Task: estimate the r2SCAN meta-GGA result for Rb2AuCl (R-3m).
Answer: total (electronic + ionic) dielectric constant 5

Task: estimate the MACE-MPA-0 (machine-learned potential) result for SrSc2O4 (Ama2) (+1% biaxial strain in the (010) plane, other dimensions held).
Answer: strain energy 1.266 meV/atom and average of the two in-plane principal stresses (tension taken as positive) 1.125 GPa

Q: What does HSE06 hybrid DFT give for In4Pd4BiSb3 (P-43m)?
A: The bulk modulus is 88 GPa.

Task: estimate the HSE06 hybrid DFT result for Sc2Pd3In2 (R-3m).
Answer: theoretical electronic band gap 0.0 eV

Q: What does r2SCAN+D4 give for Ba$_2$La$_4$S$_5$O$_3$ (#8) (remark: doubtful: it includes the strain energy of another functional's geometry)?
A: The formation energy from the elements is -2.8 eV/atom.

Q: What does DFT-LDA give for zinc-blende magnesium selenide?
A: The theoretical electronic band gap is 2.6 eV.
Experimentally, it has a band gap of 4.0 eV (zincblende).

Q: What does optPBE-vdW give for RbAuF6 (R-3m)?
A: The elastic modulus C$_{13}$ is 7.76 GPa, the elastic modulus C$_{33}$ is 45.70 GPa, the elastic modulus C$_{44}$ is 3.15 GPa, the Poisson's ratio (Hill) is 0.335, the polycrystalline longitudinal elastic wave velocity v$_l$ is 2.568 km s⁻¹ and the shear sound speed (polycrystalline) is 1.278 km s⁻¹.

Task: estimate the GGA-PBEsol result for Zn3SeTe2 (Pmm2).
Answer: wavenumber of the lowest-lying optical phonon at the Brillouin zone centre (negative if imaginary) 38.70 cm^-1

Q: What does GGA-PBEsol give for MgZn$_3$S$_2$Se$_2$ (#160) (+0.5% uniaxial strain along [0001])?
A: The theoretical direct gap E$_g$,dir is 1.395 eV.

Task: estimate the PET-OMat-S (machine-learned potential) result for Zr$_5$In (#189).
Answer: formation energy from the elements -0.1 eV/atom

Q: What does r2SCAN meta-GGA give for CsB$_2$NbO$_6$ (#166) (remark: doubtful)?
A: The m$_h$* (harmonic average over directions) is 1.889 m_0.

Q: What does HSE06 hybrid DFT give for LiSr$_2$AgO$_4$ (#123) (-3% uniaxial strain along [001])?
A: The avg. transverse strain ε$_T$ is 0.339 %.

Task: estimate the HSE06 hybrid DFT result for Co$_2$Zn$_2$Ge (#164) (-1.6% uniaxial strain along [11-20]).
Answer: cell volume per atom 13 Å^3/atom

Q: What does vdW-DF2 give for Lu4Ir2AgAuC2 (I4/mmm)?
A: The near-Fermi-level density of states (DOS, window half-width ≈ 0.2 eV) is 0.306 states/eV per atom.

Task: estimate the optB86b-vdW result for HfZrCdAg (#99).
Answer: cell volume per atom 21 Å^3/atom

Task: estimate the r2SCAN meta-GGA result for PbCd$_2$SSe$_2$ (#164).
Answer: m$_h$* (harmonic average over directions) 0.500 m_0

Q: What does r2SCAN meta-GGA give for Y$_2$Pd$_2$CdHgGe$_4$ (#21)?
A: The cell volume per atom is 20 Å^3/atom.

Task: estimate the r2SCAN+SOC result for AuZnIn$_2$ (#194).
Answer: formation energy from the elements -0.1 eV/atom

Task: estimate the HISS result for RbBrCl$_2$ (#166).
Answer: bulk modulus 11 GPa

Q: What does GGA-PBEsol give for α-zinc pyrovanadate?
A: The wavenumber of the lowest-lying optical phonon at the Brillouin zone centre (negative if imaginary) is 72.26 cm^-1, the one-third of the trace of the high-frequency dielectric tensor is 4.477 and the isotropically averaged refractive index n(λ → ∞) is 2.116.

Q: What does HSE06 hybrid DFT give for Sn$_2$Ge$_5$C (#35) (+1.6% biaxial strain in the (100) plane)?
A: The theoretical electronic band gap is 0.0 eV.

Task: estimate the MACE-MPA-0 (machine-learned potential) result for ScSbO$_4$ (#65).
Answer: cell volume per atom 12 Å^3/atom

Q: What does EAM (force field) give for L12 Pt$_3$Ag (+0.8% biaxial strain in the (001) plane)?
A: The strain energy is 1.293 meV/atom and the average of the two in-plane principal stresses (tension taken as positive) is 1.690 GPa.

Task: estimate the r2SCAN meta-GGA result for ordered Sn$_{0.25}$Si$_{0.25}$Ge$_{0.5}$ (#31).
Answer: average nearest-neighbor distance around Si (CN = 4) 2.538 Å